Calculated properties

Within optB86b-vdW on r2SCAN geometries, dissolved Au in ZrC in Fm-3m (rich limits set by the pure elements or spontaneous vacancies, ignoring other compounds) (remark: the same calculation in r2SCAN missed its lab check; this route is in doubt) is found to have an equilibrium activation energy of diffusion by Zr vacancies, from its most stable site (Zr-rich) of 13.26 eV and an equilibrium activation energy of diffusion by Zr vacancies, from its most stable site (C-rich) of 9.70 eV.